DFT results

CoPtGeSi (space group Pm), on the lattice of PdPtGeSi | PBE | net magnetization 0.01 μB per atom